First-principles data

NH<sub>2</sub>/NH<sub>3</sub>-terminated AlN(0001), with NH<sub>2</sub> on 3/4 and NH<sub>3</sub> on 1/4 of the topmost Al atoms, bis(acetylacetonato)dicarbonylruthenium adsorbed, 1.00 nm² surface unit cell, gas-phase pressure of 10 Pa
functional: transition-state theory on r²SCAN+rVV10
remark: not checked against measurements; crowded by its periodic images; the polar slab has an unscreened field
common logarithm of the fraction of sites occupied by the intact molecule at equilibrium at 250 °C, disregarding reactions: -8.9

bare W(110) slab, MoCl5 adsorbed on a full inhibitor layer of trimethoxy(propyl)silane (bound by Si(nPr)(OMe)3 → SiC5H13O2* + CH2O* + ½ H2; 2.0 per nm²), less one molecule per cell,, 1.48 nm² surface unit cell, gas-phase pressure of 10 Pa
functional: transition-state theory on optB88-vdW//r²SCAN+rVV10
remark: not checked against measurements; its electronic state is in doubt; the reference layer relaxed to a lower form; with estimated vibrations
common logarithm of the fraction of sites occupied by the intact molecule at equilibrium at 400 °C, disregarding reactions: 0.0

bare Ru(0001) slab, Hf(NO3)4 adsorbed on a full inhibitor layer of bis(dimethylamino)dimethylsilane (bound by SiMe2(NMe2)2 → SiC6H17N2* + ½ H2; 1.9 per nm²), 1.57 nm² surface unit cell, gas-phase pressure of 10 Pa
functional: transition-state theory on r²SCAN+rVV10
remark: not checked against measurements; the inhibitors move aside, over an unknown barrier; with estimated vibrations
common logarithm of the fraction of sites occupied by the intact molecule at equilibrium at 250 °C, disregarding reactions: 0.0

bare Cu(111), (cyclopentadienyl)tris(dimethylamido)hafnium adsorbed on a full inhibitor layer of butylphosphonic acid (bound by BuPO3H2 → PC4H10O3* + ½ H2; 5.4 per nm²), less one molecule per cell,, 1.48 nm² cell, gas at 10 Pa
functional: transition-state theory on r²SCAN+rVV10
remark: not checked against measurements; the reference layer relaxed to a lower form; with estimated vibrations
common logarithm of the fraction of sites occupied by the intact molecule at equilibrium at 250 °C, disregarding reactions: -10.4

amorphous Si3N4 with 4.3 F and 4.3 NH per nm², RuO4 adsorbed, 1.16 nm² cell, gas at 10 Pa
functional: transition-state theory on HSE06-D3(BJ)//r²SCAN+rVV10
remark: not checked against measurements; one patch of a glass that a learned potential made; the slab has a lower form
common logarithm of the fraction of sites occupied by the intact molecule at equilibrium at 250 °C, disregarding reactions: -6.0

amorphous SiO2 with 4.1 OH per nm², carrying the product of O-H* + Mo(NMe2)4 → O-Mo(NMe2)3* + HNMe2, H2 adsorbed, 1.45 nm² cell, gas at 10 Pa
functional: transition-state theory on ωB97M-V//r²SCAN+rVV10
remark: not checked against measurements; one patch of a glass that a learned potential made; the adsorbed molecule has a nearly broken bond; the slab has a lower form
common logarithm of the fraction of sites occupied by the intact molecule at equilibrium at 250 °C, disregarding reactions: -13.0

clean TiN (100) facet, (2,4-dimethylpentadienyl)(ethylcyclopentadienyl)ruthenium adsorbed on a full inhibitor layer of aniline (bound by aniline → C6H6N* + ½ H2; 4.5 per nm²), less one molecule per cell,, 1.78 nm² surface unit cell, gas-phase pressure of 10 Pa
functional: transition-state theory on rev-vdW-DF2//r²SCAN+rVV10
remark: not checked against measurements; its electronic state is in doubt; with estimated vibrations
common logarithm of the fraction of sites occupied by the intact molecule at equilibrium at 250 °C, disregarding reactions: -9.5

bare Mo(110) slab, MoCl5 adsorbed on a full inhibitor layer of bis(dimethylamino)dimethylsilane (bound by SiMe2(NMe2)2 → SiC6H17N2* + ½ H2; 2.0 per nm²), 1.54 nm² surface unit cell, gas-phase pressure of 10 Pa
functional: transition-state theory on r²SCAN+rVV10
remark: not checked against measurements; the adsorbed precursor is ionized, so this holds only at about one per cell; with estimated vibrations
common logarithm of the fraction of sites occupied by the intact molecule at equilibrium at 400 °C, disregarding reactions: 0.0

bare Pt(111) slab, tetrakis(dimethylamido)hafnium adsorbed on a full inhibitor layer of acetylacetone (enol) (bound by Hacac → C5H7O2* + ½ H2; 2.4 per nm²), less one molecule per cell,, 1.67 nm² surface unit cell, gas-phase pressure of 10 Pa
functional: transition-state theory on r²SCAN+rVV10
remark: not checked against measurements; with estimated vibrations
common logarithm of the fraction of sites occupied by the intact molecule at equilibrium at 250 °C, disregarding reactions: -3.2

a-Al<sub>2</sub>O<sub>3</sub> slab with 7.2 surface OH per nm², MoOCl4 adsorbed on a full inhibitor layer of ethanol (bound by EtOH + OH* → C2H5O* + H2O; 5.4 per nm²), less one molecule per cell,, 1.11 nm² surface unit cell, gas-phase pressure of 10 Pa
functional: transition-state theory on rev-vdW-DF2//r²SCAN+rVV10
remark: not checked against measurements; one patch of a glass that a learned potential made; the slab has a lower form; with estimated vibrations
common logarithm of the fraction of sites occupied by the intact molecule at equilibrium at 400 °C, disregarding reactions: -7.9

a-HfO<sub>2</sub> slab with 6.7 surface OH per nm², methoxo(methyl)bis(methylcyclopentadienyl)hafnium adsorbed on a full inhibitor layer of trimethoxy(propyl)silane (bound by Si(nPr)(OMe)3 + H* → SiC5H13O2* + CH4O; 2.5 per nm²), less one molecule per cell,, 1.19 nm² surface unit cell, gas-phase pressure of 10 Pa
functional: transition-state theory on r²SCAN+rVV10
remark: not checked against measurements; one patch of a glass that a learned potential made; with estimated vibrations
common logarithm of the fraction of sites occupied by the intact molecule at equilibrium at 250 °C, disregarding reactions: -5.1

a-TiO<sub>2</sub> slab with 4.1 surface OH per nm², tetrakis(dimethylamido)hafnium adsorbed on a full inhibitor layer of ethanol (bound by EtOH + OH* → C2H5O* + H2O; 4.1 per nm²), 1.46 nm² surface unit cell, gas-phase pressure of 10 Pa
functional: transition-state theory on optB88-vdW//r²SCAN+rVV10
remark: not checked against measurements; one patch of a glass that a learned potential made; with estimated vibrations
common logarithm of the fraction of sites occupied by the intact molecule at equilibrium at 250 °C, disregarding reactions: -2.2

a-Ta<sub>2</sub>O<sub>5</sub> slab with 4.7 surface OH per nm², tricarbonyl(trimethylenemethane)ruthenium adsorbed on a full inhibitor layer of trimethoxy(propyl)silane (bound by Si(nPr)(OMe)3 + H* → SiC5H13O2* + CH4O; 1.6 per nm²), less one molecule per cell,, 1.27 nm² surface unit cell, gas-phase pressure of 10 Pa
functional: transition-state theory on ωB97M-V//r²SCAN+rVV10
remark: not checked against measurements; one patch of a glass that a learned potential made; the slab has a lower form; with estimated vibrations
common logarithm of the fraction of sites occupied by the intact molecule at equilibrium at 250 °C, disregarding reactions: -7.1